First-principles data

Calculations on Mg3CdTe4 in P-4m2 with r2SCAN+rVV10 yield a magnetic moment per atom of 0.00 Bohr magnetons per atom.